Task: estimate the hybrid DFT (HSE06) result for a substitutional O impurity at the C site (next to 6 V) in trigonal VTaCSi in P3̄m1 (1 in 8).
Answer: substitution energy -1.24 eV